Calculated properties

## 4H-SiC(0001), with one OH on each top Si atom, ordered monolayer of the silanetriol C7H10O3Si (O-H* + R-Si(OH)3 → O-Si(OH)2R* + H2O, R = benzyl), 4.07 molecules per square nanometre, with 2 in the computational cell
rev-vdW-DF2 results
remark: this kind of calculation missed its lab check; on the hexagonally stacked one of this polytype's two terraces; the silanes aren't cross-linked
z_max(molecules) − z_max(uncoated surface), excluding H atoms: 6.9 angstrom

## bare tetragonal SrTiO3(001), TiO2-ended, ordered monolayer of the phosphonic acid C10H6F17O3P (R-PO(OH)2 → RPO3H* + H*, R = 1H,1H,2H,2H-perfluorodecyl, H* on a surface anion), 2.2 molecules per square nanometre, with 2 in the computational cell
rev-vdW-DF2 results
remark: this kind of calculation missed its lab check
z_max(molecules) − z_max(uncoated surface), excluding H atoms: 11.1 angstrom